First-principles data

At the DFT-r2SCAN level, a (0001) film of Mn3Co (about 8 Å thick, with Ir for the outermost Co) shows a work function of 5.27 eV.
At the DFT-PBEsol level, the (110) surface of IrSbAs [P21/c] (8.5 Å film) shows a work function of 4.60 eV.
According to DFT-PBEsol, a (101)-oriented Al₄Co₅Ti surface [P4/mmm] (5.6 Å film) has a work function of 4.14 eV.
At the DFT-r2SCAN level, a (100)-oriented MoHfO₄ surface [Cmmm] (10.0 Å film) shows a work function of 4.98 eV.
At the HISS level, a (100)-oriented WFr₂OCl₅ surface [I4mm] (14.3 Å film) shows a work function of 4.91 eV.
According to DFT-r2SCAN, a (100)-oriented Zn₂AuLa₈ surface [C2/m] (9.0 Å film) has a work function of 2.90 eV.
At the HISS+SOC level, a (110)-oriented FeB-type zirconium monogermanide surface (6.8 Å film) shows a work function of 3.63 eV.
At the DFT-PBEsol level, a (100)-oriented Sn₄Au₃ surface [C2/m] (11.3 Å film) shows a work function of 4.34 eV.
According to DFT (LDA), a (111)-oriented Cu₂P surface [Fm3̄m] (12.5 Å film) has a work function of 5.08 eV.
According to DFT-r2SCAN, a (110)-oriented Al₅Ni₂Pt₂Rh surface [P4/mmm] (6.2 Å film) (remark: doubtful: the k-mesh, or the interpolation on it, may be too coarse) has a work function of 4.88 eV.
According to r2SCAN+SOC, a (110)-oriented PdIrHfSc surface [F4̄3m] (11.5 Å film) has a work function of 3.89 eV.
According to DFT-PBEsol, the (10-10) surface of Ba6IrPt [R-3] (11.0 Å film) has a work function of 2.38 eV.
According to DFT-PBEsol, a (112̄0)-oriented Zn₆NiIrBa₂ surface [R3̄m] (13.2 Å film) has a work function of 3.37 eV.
At the DFT-PBEsol level, the (10-10) surface of ScPtNiGa [P63mc] (14.4 Å film) shows a work function of 3.98 eV.
At the optB88-vdW level, a (0001) film of In₃Ir₂ (about 11 Å thick) shows a work function of 4.61 eV.
According to DFT-r2SCAN, a (112̄0)-oriented Y₃Ca surface [P6̄m2] (5.4 Å film) has a work function of 2.88 eV.